Computed values

According to HSE06, NiPdGe₂ (P2₁/m) has a calculated band gap Eg of 0.0 eV.